| Crystal | Symmetry | Case | Functional | Remark | Result |
|---|---|---|---|---|---|
| RuIr<sub>4</sub>Co<sub>3</sub>(110) surface | P4/mmm, #123 | 7.5-Å-thick slab | r²SCAN+rVV10 | doubtful | mean density of states in a window of roughly ±0.2 eV centred on E<sub>F</sub> 0.982 states/eV per atom; near-E<sub>F</sub> spin polarization -37.06 %; highest spin moment of any atom 2.189 μB |
| cementite-type Cr<sub>3</sub>C(001) surface | - | 8.9-Å-thick slab | r2SCAN | - | mean density of states in a window of roughly ±0.2 eV centred on E<sub>F</sub> 0.729 states/eV per atom |
| Ta2AlC | R3m | (11-20) surface, 6.1 Å film | r2SCAN | - | mean density of states in a window of roughly ±0.2 eV centred on E<sub>F</sub> 0.499 states/eV per atom |
| CoPt<sub>2</sub>Ni | - | film, in (100) orientation,, thickness ≈ 9 Å, indexed as {110} in the underlying tetragonal cell, Ru substituted for the outermost Pt | r2SCAN | - | mean density of states in a window of roughly ±0.2 eV centred on E<sub>F</sub> 0.767 states/eV per atom; near-E<sub>F</sub> spin polarization -47.10 %; highest spin moment of any atom 2.313 μB |
| 2H-VS<sub>2</sub> | P6<sub>3</sub>/mmc, #194 | 2D sheet, 3-layer | rev-vdW-DF2 | - | mean density of states in a window of roughly ±0.2 eV centred on E<sub>F</sub> 0.505 states/eV per atom; near-E<sub>F</sub> spin polarization -29.44 %; highest spin moment of any atom 0.757 μB |
| Fe<sub>2</sub>GeSi(110) surface | P4/mmm, #123 | 3.9-Å-thick slab | r2SCAN | - | mean density of states in a window of roughly ±0.2 eV centred on E<sub>F</sub> 0.676 states/eV per atom; near-E<sub>F</sub> spin polarization -37.45 %; highest spin moment of any atom 2.675 μB |
| VTlF<sub>2</sub> | - | film, in (11-20) orientation,, ~10 Å thick, indexed on the ordered crystal's axes, outermost Tl replaced by In | WC | - | mean density of states in a window of roughly ±0.2 eV centred on E<sub>F</sub> 0.372 states/eV per atom; near-E<sub>F</sub> spin polarization 49.35 %; highest spin moment of any atom 2.936 μB |
| Ca2AlF8 | - | (100) film, about 13 Å thick (on the ordered crystal's own axes), with Sr for the outermost Ca | r2SCAN | - | mean density of states in a window of roughly ±0.2 eV centred on E<sub>F</sub> 0.984 states/eV per atom |
| Hf<sub>4</sub>AuGeN<sub>2</sub> | P-6m2, #187 | - | r²SCAN+SOC | - | mean density of states in a window of roughly ±0.2 eV centred on E<sub>F</sub> 0.335 states/eV per atom |
| Hf<sub>4</sub>ZrC<sub>2</sub>N<sub>3</sub>(110) surface | C2/m, #12 | 9.1-Å-thick slab | PBEsol | - | mean density of states in a window of roughly ±0.2 eV centred on E<sub>F</sub> 0.400 states/eV per atom |
| MnCo<sub>4</sub>Pd | P2/m, #10 | - | LDA+SOC | - | mean density of states in a window of roughly ±0.2 eV centred on E<sub>F</sub> 1.199 states/eV per atom; highest spin moment of any atom 2.627 μB; magnitude of the largest atomic orbital magnetic moment 0.077 μB |
| GdCr<sub>2</sub>Si<sub>2</sub> | I4/mmm, #139 | - | rev-vdW-DF2+U | - | mean density of states in a window of roughly ±0.2 eV centred on E<sub>F</sub> 0.925 states/eV per atom; near-E<sub>F</sub> spin polarization 42.84 %; highest spin moment of any atom 6.894 μB |
| Ir<sub>4</sub>Pt<sub>5</sub>(100) surface | I4/mmm, #139 | 4.1-Å-thick slab | HSE06 | - | mean density of states in a window of roughly ±0.2 eV centred on E<sub>F</sub> 0.752 states/eV per atom |
| Sc<sub>2</sub>SnN(11-20) surface | R-3m, #166 | 4.9-Å-thick slab | PBEsol | - | mean density of states in a window of roughly ±0.2 eV centred on E<sub>F</sub> 1.001 states/eV per atom |
| YPo(001) surface | Fm-3m, #225 | 12.5-Å-thick slab | HISS | - | mean density of states in a window of roughly ±0.2 eV centred on E<sub>F</sub> 0.590 states/eV per atom |
| Ba2O | P4/nmm | (100) surface, 7.6 Å film | AM05 | - | mean density of states in a window of roughly ±0.2 eV centred on E<sub>F</sub> 1.093 states/eV per atom |
| full-Heusler ScPd<sub>2</sub>Sn | - | - | r²SCAN-L | - | mean density of states in a window of roughly ±0.2 eV centred on E<sub>F</sub> 0.482 states/eV per atom; average v<sub>F</sub> 4.962 10⁵ m/s |
| WRuB<sub>4</sub>(11-20) surface | P-6m2, #187 | 7.3-Å-thick slab | PBEsol | - | mean density of states in a window of roughly ±0.2 eV centred on E<sub>F</sub> 0.501 states/eV per atom |
| TaNi4Al5 | P4/mmm | (110) surface, 6.0 Å film | r²SCAN+rVV10 | doubtful | mean density of states in a window of roughly ±0.2 eV centred on E<sub>F</sub> 0.564 states/eV per atom |
| Pt<sub>4</sub>CuSn(100) surface | C2/m, #12 | 4.4-Å-thick slab | r²SCAN+D3(BJ) | doubtful | mean density of states in a window of roughly ±0.2 eV centred on E<sub>F</sub> 1.032 states/eV per atom |
| Co<sub>3</sub>PdNi<sub>2</sub> | P4/mmm, #123 | - | HISS | - | mean density of states in a window of roughly ±0.2 eV centred on E<sub>F</sub> 0.431 states/eV per atom; near-E<sub>F</sub> spin polarization -52.87 %; highest spin moment of any atom 2.276 μB |
| Au<sub>2</sub>SnBi<sub>2</sub>(010) surface | P2<sub>1</sub>/m, #11 | 4.3-Å-thick slab | HSE06 | - | mean density of states in a window of roughly ±0.2 eV centred on E<sub>F</sub> 0.207 states/eV per atom |
| CaAl4 | I4/mmm | (100) surface, 6.4 Å film | r²SCAN+D4 | - | mean density of states in a window of roughly ±0.2 eV centred on E<sub>F</sub> 0.477 states/eV per atom |
| Ti2MoAl | P4/mmm | - | OFR2 | - | mean density of states in a window of roughly ±0.2 eV centred on E<sub>F</sub> 0.654 states/eV per atom; average v<sub>F</sub> 3.609 10⁵ m/s |